We ran r2SCAN+rVV10 on Y-doped tetragonal (P42/nmc) ZrO2 with Y on 12.5% of cation sites and compensating vacancies on 3.12% of O sites (coherent with the (111) plane of the polar phase at 0% biaxial strain, in its own most stable orientation, one SQS supercell (Zr28Y4O62)) (remark: the tetragonal cell is distorted, and is tetragonal only on average) and found that its average AIM (Bader) charge of Y is 2.27 e, its average AIM (Bader) charge of Zr is 2.69 e and its average AIM (Bader) charge of O is -1.36 e.
When polar orthorhombic (Pca21) Hf0.5Zr0.5O2 with Y on 6.25% of the cation sites and compensating vacancies on 1.56% of the O sites ((111) film at -1% biaxial strain, one quasi-random Hf15Zr15Y2O63 cell) is calculated with r2SCAN+rVV10, the average AIM (Bader) charge of Y is 2.24 e, the average AIM (Bader) charge of Hf is 2.73 e, the average AIM (Bader) charge of Zr is 2.68 e and the average AIM (Bader) charge of O is -1.36 e.
When monoclinic (P21/c) ZrO2 with Y on 6.25% of the cation sites and compensating vacancies on 1.56% of the O sites, with the dopants filling adjacent cation planes in turn, normal to the polar phase's c axis (stress-free, Zr30Y2O63 cell) is calculated with r2SCAN+rVV10, the average AIM (Bader) charge of Y is 2.21 e, the average AIM (Bader) charge of Zr is 2.68 e and the average AIM (Bader) charge of O is -1.35 e.
When Y,Sc-codoped polar orthorhombic (Pca2_1) ZrO2 with Y on 3.12% and Sc on 3.12% of the cation sites and compensating vacancies on 1.56% of the O sites (fully relaxed, single Zr30YScO63 SQS) is calculated with r2SCAN+rVV10, the average AIM (Bader) charge of Y is 2.25 e, the average AIM (Bader) charge of Zr is 2.69 e, the average AIM (Bader) charge of Sc is 2.09 e and the average AIM (Bader) charge of O is -1.35 e.